First-principles data

MnFe2Al4 (R-3m, #166); DFT-PBEsol (remark: doubtful); volume: 13.2 Å³ per atom
Ba2Zn3 (R-3m, #166); MACE-MPA-0 (machine-learned potential); volume: 34.3 Å³ per atom
Pb3In2O6 (I4/mmm, #139); hybrid DFT (HSE06); volume: 16.0 Å³ per atom
RhIn2 (I4/mcm, #140); BLYP; volume: 22.4 Å³ per atom
InB3N2P2 (Pm, #6); PET-MAD-S 1.6 (machine-learned potential); volume: 15.2 Å³ per atom
Na6FeS4 (P6_3mc, #186); PET-OMat-S (machine-learned potential); volume: 21.8 Å³ per atom
FePd5 (Cmmm, #65); DFT-PBEsol; volume: 14.2 Å³ per atom
Pd6NiBi (P4/mmm, #123), ε_[001] = -1%, uniaxial; PET-OMat-S (machine-learned potential); volume: 16.0 Å³ per atom